Q: What does r²SCAN+rVV10 on rescaled PBEsol geometries give for the step along [1-12] on the (110) surface of Ir [Fm-3m] (vicinal model: unreconstructed (7 5 -1), single-height steps, terrace width = 6.6 Å) (remark: this method missed its lab check)?
A: The energy to form one repeat length of step edge is 258 meV and the formation energy per unit length of step edge is 54.8 meV/Å.